Calculated properties

RhIrLa<sub>2</sub>P<sub>2</sub>O<sub>2</sub> (space group P-4m2)
functional: PBEsol+DMFT
largest lasting moment of a d shell in the paramagnet: 0.163 μB
largest instantaneous moment of a d shell: 1.196 μB

Pd<sub>2</sub>O<sub>3</sub> (palladium(III) oxide) (space group Cmmm)
functional: PBEsol+DMFT
largest lasting moment of a d shell in the paramagnet: 1.015 μB
largest instantaneous moment of a d shell: 1.411 μB

Ni9Si2Sb (space group P4/mmm)
functional: PBEsol+DMFT
largest lasting moment of a d shell in the paramagnet: 0.063 μB
largest instantaneous moment of a d shell: 1.009 μB

Nb2VFe (space group P4/mmm)
functional: PBEsol+DMFT
largest lasting moment of a d shell in the paramagnet: 0.391 μB
largest instantaneous moment of a d shell: 1.836 μB
mass enhancement of the quasiparticles: 1.390

AlV<sub>6</sub>Ge (space group Pm-3), Pb replacing Ge, 1 of 4 replaced
functional: PBEsol+DMFT
largest lasting moment of a d shell in the paramagnet: 0.442 μB
largest instantaneous moment of a d shell: 1.947 μB

L10 FeNi (space group P4/mmm), Ge replacing Ni, with 12.5% germanium
functional: PBEsol+DMFT
largest lasting moment of a d shell in the paramagnet: 2.099 μB
largest instantaneous moment of a d shell: 2.503 μB

IrRhCo2 (space group I-4m2)
functional: PBEsol+DMFT
largest lasting moment of a d shell in the paramagnet: 0.529 μB
largest instantaneous moment of a d shell: 1.579 μB

Co<sub>4</sub>Fe, (0001) slab, ~8 Å slab cut parallel to {111} of the cubic parent structure, with Mn occupying the outermost Co sites
functional: PBEsol+DMFT
largest lasting moment of a d shell in the paramagnet: 3.950 μB
largest instantaneous moment of a d shell: 4.032 μB

MgCr5S8 (space group I-4m2), neutral Mg interstitial, 28-atom cell
functional: PBEsol+DMFT
largest lasting moment of a d shell in the paramagnet: 4.345 μB
largest instantaneous moment of a d shell: 4.427 μB

CaLa3Ti4O12 (space group Pm), neutral O vacancy (site 1 of 8), 40-atom cell
functional: PBEsol+DMFT
largest lasting moment of a d shell in the paramagnet: 0.416 μB
largest instantaneous moment of a d shell: 1.348 μB

Pt<sub>6</sub>Pd (space group C2/m)
functional: PBEsol+DMFT
largest lasting moment of a d shell in the paramagnet: 0.076 μB
largest instantaneous moment of a d shell: 0.766 μB
mass enhancement of the quasiparticles: 1.014

Al<sub>3</sub>Fe<sub>4</sub>V (space group P4/mmm)
functional: PBEsol+DMFT
largest lasting moment of a d shell in the paramagnet: 0.583 μB
largest instantaneous moment of a d shell: 1.792 μB

IrCr<sub>5</sub> (space group P4/mmm)
functional: PBEsol+DMFT
largest lasting moment of a d shell in the paramagnet: 0.414 μB
largest instantaneous moment of a d shell: 2.023 μB
mass enhancement of the quasiparticles: 1.314

FeSi-type RuGe
functional: PBEsol+DMFT
largest lasting moment of a d shell in the paramagnet: 0.092 μB
largest instantaneous moment of a d shell: 1.448 μB

TiNi8 (space group I4/mmm)
functional: PBEsol+DMFT
largest lasting moment of a d shell in the paramagnet: 0.185 μB
largest instantaneous moment of a d shell: 1.609 μB
mass enhancement of the quasiparticles: 1.808

FeRh2Co (space group I-4m2), (100) surface, 5.5 Å film
functional: PBEsol+DMFT
largest lasting moment of a d shell in the paramagnet: 2.737 μB
largest instantaneous moment of a d shell: 2.908 μB